Calculated properties

CoZr2Si2 (space group C2/m)
functional: r2SCAN meta-GGA
min. Si–1NN distance: 2.255 angstrom
maximum distance from Si to its first-shell neighbors: 2.892 angstrom